First-principles data

Task: estimate the r2SCAN result for a substitutional Cu impurity at the C site in 3C-SiC (F-43m, cubic) (charge state +2, 1 unpaired electron) (remark: rough, as its electronic state depends on the k-points).
Answer: distance from Cu to Si (the nearest Si) 2.15 Å, stretching force constant between Cu and Si (the nearest Si) 11.8 eV/Å², distance from Cu to Si (the 2nd nearest Si) 2.16 Å, stretching force constant between Cu and Si (the 2nd nearest Si) 10.3 eV/Å², distance from Cu to Si (the 3rd to 4th nearest Si) 2.23 Å and stretching force constant between Cu and Si (the 3rd to 4th nearest Si) 7.9 eV/Å²